Computed values

At the r2SCAN level, V3Al in Pm-3m shows a formation energy per atom of -0.1 eV atom⁻¹. At the PBE level, Ba3Mn(CN)3 in P63/m shows a formation energy per atom of -0.5 eV atom⁻¹. According to r2SCAN, CeGaSi2 in P-3m1 has a formation energy per atom of -0.5 eV atom⁻¹. At the r2SCAN+rVV10 level, CoCl2 in P-3m1 shows a formation energy per atom of -1.1 eV atom⁻¹. Experimentally, CoCl2 (CdCl2 type, R-3m) has a formation enthalpy of -313 kJ/mol. At the HSE06 level, LiMnAs in P4/nmm shows a formation energy per atom of -0.7 eV atom⁻¹. According to r2SCAN+U, RbCuFeF7 in Amm2 has a formation energy per atom of -2.4 eV atom⁻¹. According to r2SCAN+U, Sr2NiPoO6 in I4/m has a formation energy per atom of -2.0 eV atom⁻¹. According to r2SCAN+U+rVV10, K2MnF5 in P4/mmm has a formation energy per atom of -3.0 eV atom⁻¹. At the r2SCAN level, Cu2ScInS4 in I-42m shows a formation energy per atom of -1.0 eV atom⁻¹. At the r2SCAN+U level, LaMnOsO6 in P312 shows a formation energy per atom of -2.2 eV atom⁻¹. At the HSE06 level, ordered Cs0.25K0.75F in I-43m shows a formation energy per atom of -2.7 eV atom⁻¹. At the r2SCAN+U level, Ba2CoMnO4 in P-1 shows a formation energy per atom of -2.2 eV atom⁻¹. At the r2SCAN+rVV10 level, Tl2InGaSe4 in I-42m shows a formation energy per atom of -0.7 eV atom⁻¹. According to r2SCAN+rVV10, GeC4F4 in P21212 has a formation energy per atom of -1.4 eV atom⁻¹. According to r2SCAN+rVV10, PbGe2I6 in R-3m has a formation energy per atom of -0.4 eV atom⁻¹. According to r2SCAN+rVV10, LiCrS2 in Fd-3m has a formation energy per atom of -1.3 eV atom⁻¹.